aqueous oxidation of the Si-H bond of Si(OH)-H on an edge of a ten-atom cage cut from silicon and capped with H, as on a (100) face (a cluster model of silicon) by ClO⁻, stepwise oxidation mechanism, 3 additional explicit waters, etchant concentration 1 mol/L / ωB97M-V/SMD//B3LYP-D4 (remark: this method missed its lab check; the change with temperature is unreliable; only the oxidant's O transfer was searched, and its Cl transfer may be much faster) / Gibbs energy barrier at 80 °C (largest rise from the reactants or any minimum reached first) 75.8 kJ/mol / log10 of the Eyring rate per bond in s⁻¹ (80 °C, 1 mol/L of etchant) 1.6
breaking of the Si-O bond in a cluster model of SiGe, SiH(GeH3)2-OH, by HF with H3O⁺ participation in the aqueous phase, associative mechanism, 3 additional explicit waters, preformed etchant complex at 1 mol/L / ωB97M-V/SMD//B3LYP-D4 (remark: this method missed its lab check; the change with temperature is unreliable) / Gibbs energy barrier at 80 °C (largest rise from the reactants or any minimum reached first) 53.5 kJ/mol / log10 of the Eyring rate per bond in s⁻¹ (80 °C, 1 mol/L of preassociated etchant) 4.9
aqueous cleavage of the Si-O bond of Si(OH)3-OC(O)CH3 (a cluster model of deposited SiO2) by HF with H3O⁺, associative mechanism, 3 additional explicit waters, preformed etchant complex at 1 mol/L / ωB97M-V/SMD//B3LYP-D4 (remark: this method missed its lab check; the change with temperature is unreliable) / Gibbs energy barrier at 80 °C (largest rise from the reactants or any minimum reached first) 58.9 kJ/mol / log10 of the Eyring rate per bond in s⁻¹ (80 °C, 1 mol/L of preassociated etchant) 4.2
breaking of the Zr-O bond by HF(aq) in zirconium silicate modeled as the cluster Zr(OSiH3)2(OH)-OSiH3, 3 extra explicit H2O, [etchant] = 1 M, incoming ligand coordinates to the metal first / ωB97M-V/SMD//B3LYP-D4 (remark: this method missed its lab check; the change with temperature is unreliable; the metal has fewer neighbors than in many solids, so may react far more easily than its film; the metal may hold too few waters; ωB97M-V's barriers on metals are below measured ones; forms with a further bridge, which can be much lower, were left out) / Gibbs energy barrier at 80 °C (largest rise from the reactants or any minimum reached first) 57.0 kJ/mol / log10 of the Eyring rate per bond in s⁻¹ (80 °C, 1 mol/L of etchant) 4.4
breaking of the Si–N bond by two molecules of aqueous HF in a Si(NH2)F2-NHSiH3 cluster representing silicon nitride, associative mechanism, 3 additional explicit waters, preformed etchant complex at 1 mol/L / ωB97M-V/SMD//B3LYP-D4 (remark: this method missed its lab check; the change with temperature is unreliable; probably overstates the barrier, as another protonated group would leave first; rough, as its top isn't a saddle; ωB97M-V's Si-N barriers are far below those from measured etch rates) / Gibbs energy barrier at 80 °C (largest rise from the reactants or any minimum reached first) 50.2 kJ/mol / log10 of the Eyring rate per bond in s⁻¹ (80 °C, 1 mol/L of preassociated etchant) 5.4
cleavage of the Si–Br bond in the Si(SiH3)3–Br cluster model of halogen-etched silicon by OH⁻ in aqueous solution, 6 extra explicit H2O, [etchant] = 1 M, direct route, no adduct / ωB97M-V/SMD//B3LYP-D4 (remark: this method missed its lab check; the change with temperature is unreliable; rough, as its top isn't a saddle) / Gibbs energy barrier at 80 °C (largest rise from the reactants or any minimum reached first) 39.2 kJ/mol / log10 of the Eyring rate per bond in s⁻¹ (80 °C, 1 mol/L of etchant) 7.1
NH3-promoted aqueous hydrolysis of the Si-O bond at Si(OH)2-O in the SiO2 ring model Si(OH)2O(SiH2O)3, explicit solvation by 3 further H2O, 1 mol dm⁻³ etchant, by an associative mechanism / ωB97M-V/SMD//B3LYP-D4 (remark: this method missed its lab check; the change with temperature is unreliable) / Gibbs energy barrier at 80 °C (largest rise from the reactants or any minimum reached first) 75.0 kJ/mol / log10 of the Eyring rate per bond in s⁻¹ (80 °C, 1 mol/L of etchant) 1.8
rupture of the Si–O bond of Si(OH)3-OB(OH)2 (a molecular model of borosilicate glass) by the H2F3⁻ anion in water, explicit solvation by 3 further H2O, 1 mol dm⁻³ etchant, by an associative mechanism / ωB97M-V/SMD//B3LYP-D4 (remark: this method missed its lab check; the change with temperature is unreliable) / Gibbs energy barrier at 80 °C (largest rise from the reactants or any minimum reached first) 45.5 kJ/mol / log10 of the Eyring rate per bond in s⁻¹ (80 °C, 1 mol/L of etchant) 6.1